Computed values

CuO (space group P3121) by r2SCAN+U -> energy of formation -0.7 eV/atom; vs experimental value: CuO (monoclinic, C2/c): formation enthalpy = -155.2 kJ/mol, or -0.8043 eV/atom (298 K)
Sr$_{3}$PtTe$_{4}$ (space group No. 11) by r2SCAN -> energy of formation -1.6 eV/atom
YGa$_{3}$N$_{4}$ (space group No. 121) by r2SCAN -> density 5.72 g/cm³, energy above competing phases 187 meV/atom, cohesive energy 4.77 eV/atom
Ba$_{2}$FeCrO$_{5}$ (space group No. 187) by r2SCAN+U -> volume 16 Å³/atom
ZnNi$_{3}$S$_{4}$ (space group No. 29) by r2SCAN+rVV10 -> energy of formation -0.6 eV/atom
Ti$_{2}$Au$_{5}$As$_{2}$ (space group No. 63) by r2SCAN+rVV10 -> net moment 0.0 μB/atom
LiMnTe$_{2}$ (space group No. 122) by r2SCAN -> energy of formation -0.6 eV/atom
Zn2MoO5 (space group P212121) by r2SCAN -> density 4.66 g/cm³, energy above competing phases 32 meV/atom, cohesive energy 4.71 eV/atom
SnNbO3F (space group Pna21) by HSE06 -> volume 15 Å³/atom
CaFeRuO4 (space group Pnma) by r2SCAN+U -> density 5.73 g/cm³, energy above competing phases 74 meV/atom
Nb4Mn2Ge (space group P6/mmm) by r2SCAN -> volume 16 Å³/atom
Ni2In-type MnNiGe, (0001) surface by r2SCAN -> surface energy 1.2 J/m2
GaNbO$_{3}$ (space group No. 8) by r2SCAN -> volume 13 Å³/atom
LaAl(BO$_{3}$)$_{2}$ (space group No. 15) by r2SCAN+rVV10 -> energy of formation -3.2 eV/atom
InRuO4 (space group P21212) by r2SCAN -> volume 12 Å³/atom
Sc4As3 (space group R-3m) by r2SCAN+rVV10 -> largest atomic moment 0.13 μB, magnetisation 0.00 T, size of the spin polarisation at Fermi level 0.00 %, lead of parallel spins over the best other order -15 meV per magnetic atom
NbVS$_{4}$ (space group No. 51) by r2SCAN+rVV10 -> density 4.00 g/cm³, energy above competing phases 41 meV/atom, cohesive energy 5.13 eV/atom, states at Fermi level 0.24 per eV per atom
SnRhIn₆Cu₈O₁₆ (space group P1) by r2SCAN -> volume 13 Å³/atom
CaMn$_{2}$F$_{6}$ (space group No. 15) by r2SCAN+U -> largest atomic moment 4.23 μB, magnetisation 0.00 T, lead of parallel spins over the best other order -10 meV per magnetic atom
Ta2WO7 (space group P2/c) by r2SCAN+rVV10 -> density 9.50 g/cm³, energy above competing phases 49 meV/atom, cohesive energy 7.29 eV/atom
V$_{8}$MoGe (space group No. 10), (1 0 0) surface by r2SCAN -> surface energy 2.4 J/m2
Cu$_{3}$ZnO$_{4}$ (space group No. 115) by r2SCAN -> net moment 0.0 μB/atom
Sc$_{16}$NiGa$_{6}$Al$_{9}$ (space group No. 225) by r2SCAN -> bulk modulus 84 GPa
CrFeGe (space group No. 139) by r2SCAN -> energy of formation 0.0 eV/atom
Ni8ZnSi2 (space group Immm) by PBEsol+DMFT at 600 K with a fixed double counting, paramagnetic -> paramagnet's gap by DMFT 0.0 eV, mass enhancement by DMFT 1.44, electronic heat capacity coefficient γ by DMFT, per formula unit 17.3 mJ/(mol K²), largest instantaneous local moment along one axis by DMFT 0.99 μB, paramagnet's largest lasting local moment along one axis by DMFT 0.11 μB
SrCoO$_{2}$F (space group No. 33) by r2SCAN+U -> largest atomic moment 2.84 μB, magnetisation 0.00 T
TaFeAl$_{2}$ (space group No. 164) by r2SCAN -> volume 15 Å³/atom
Y$_{6}$Fe$_{3}$Ni (space group No. 166) by r2SCAN -> volume 25 Å³/atom
ordered KCrTe$_{1.75}$Se$_{0.25}$ (space group No. 160) by r2SCAN+rVV10 fit to orders -> magnon bandwidth by the fit to orders 105 meV, Curie-Weiss temperature by the fit to orders 406 K, mean-field Curie temperature by the fit to orders 406 K
Co$_{4}$Ge$_{5}$ (space group No. 12) by r2SCAN -> largest atomic moment 1.27 μB, magnetisation 0.00 T, size of the spin polarisation at Fermi level 0.00 %, lead of parallel spins over the best other order -22 meV per magnetic atom
Ni3RuSb3 (space group Cmcm) by r2SCAN+rVV10 -> energy of formation -0.2 eV/atom
NiRuCl6 (space group C2) by r2SCAN+U+rVV10 -> energy of formation -0.8 eV/atom